Formula	Space group	Functional	Remark	Energy relative to the P-4 order [meV/atom]
Mg5Cd3S8	P-42m	HSE	doubtful: it includes the strain energy of another functional's geometry	1.116